formula  symmetry  functional  result
BaSr2Ag6  P6/mmm  r2SCAN  plasma energy 4.61 eV; rms Fermi velocity ⟨v_F²⟩^(1/2) 8.16 ×10⁵ m/s; product of electrical resistivity ρ and carrier mean free path λ 19.6 ×10⁻¹⁶ Ω m²; smallest intraband plasma frequency 3.72 eV; largest principal plasma frequency 4.99 eV; product of resistivity and electron mean free path along the most favourable axis 17.1 ×10⁻¹⁶ Ω m²
In3Ce2Li  P6_3/mmc, No. 194  r2SCAN  density of states at the Fermi level 0.62 per eV per atom